Simulation summary

compound	space group	system	expt.	method	result
monoclinic In2GeSiO7	Cm, no. 8	-	-	PBE+rVV10L	calculated E_gap 2.45 eV
ice VIII (dihydrogen monoxide)	-	+1% biaxial strain in the (001) plane, other dimensions held	unstrained H2O (ice, P63/mmc): optical gap = 7.4 eV (ultraviolet absorption edge)	GW (G0W0@PBE)	calculated lowest direct band-gap energy E_dir 8.838 eV